Simulation summary

Ti5As3 in P63/mcm was studied in DFT (r2SCAN), where its shear modulus equals 46 GPa and its Young's modulus equals 124 GPa.